Computed values

Task: estimate the r2SCAN result for HoFe3Ge2 (space group P63/mmc).
Answer: D_calc 8.41 g cm⁻³, energy above the convex hull of competing phases 20 meV/atom and D(E_F) 0.58 per eV per atom

Task: estimate the r2SCAN result for ZrIn (space group P4/mmm).
Answer: λ_ep⟨(ħω)²⟩ in r²SCAN, including any correction for spin–orbit coupling 91 meV², logarithmic moment ω_log of the Eliashberg spectral function at the r2SCAN level, after any spin-orbit correction 14.2 meV and pair-breaking current density in the absence of defects 0.00 MA/cm²

Task: estimate the r2SCAN result for Sc5GeTe5 (space group C2/m).
Answer: lowest plasma energy E_p over electric-field directions 2.28 eV, second-highest principal plasma energy divided by the highest 0.88, solar absorption efficiency of a flat surface 63 %, visible light transmission (VLT) at 10 nm film thickness 35 %, plasmonic quality factor −ε_1/ε_2 at 633 nm 0.00 and reflectance at 633 nm 37 %

Task: estimate the r2SCANh result for ZnIn2SnO6 (space group Ibca).
Answer: computed energy gap 2.5 eV

Q: What does Boltzmann transport in two models of scattering (r2SCAN's bands fitted to HSE06's, with spin-orbit coupling) give for kesterite Ag2ZnSnTe4 (temperature: 900, bands: hse06, doping: 19)?
A: The two-signed Seebeck coefficient at 900 K is -76 μV K⁻¹.

Task: estimate the r2SCAN+rVV10 result for Cd2ZnSe3 (space group Imm2).
Answer: formation enthalpy -0.8 eV per atom

Task: estimate the DD-r2SCANH with spin-orbit coupling result for Ba3ZnTa2O9 (space group P-3m1).
Answer: difference between the lowest direct and fundamental band gaps (E_dir − E_g) in DD-r2SCANH 0.12 eV

Task: estimate the a photodiode's simulation (drift-diffusion, with HSE06's gap and AMSET on r2SCAN's bands) result for BaSr2O3 (space group Immm) (wavelength: 248, thickness: 2000, diameter: 80, bias: 5, gap: HSE06, bands: semilocal).
Answer: photodiode 3 dB bandwidth 2.20 GHz, QE (λ = 248 nm) 100 %, bandwidth × quantum efficiency 2.20 GHz and J_sat 432.8 A/cm²

Q: What does r2SCAN give for BaHgO2 (space group R-3m)?
A: The total magnetic moment per atom is 0.0 μ_B/atom.

Q: What does r2SCAN give for the (3 3 1) Sc2InAl surface (space group Fm-3m)?
A: The WF is 3.9 eV.

Task: estimate the HSE06, on the structure from r2SCAN, of the electrons alone, at long wavelengths result for NiV2Te2O10 (space group P-1).
Answer: linear birefringence 0.277 and index of refraction 2.295

Task: estimate the r2SCAN result for the (1 0 0) LiSmMo2O8 surface (space group P2/c) (remark: perhaps lowered by a distortion).
Answer: γ_surf 0.5 J/m²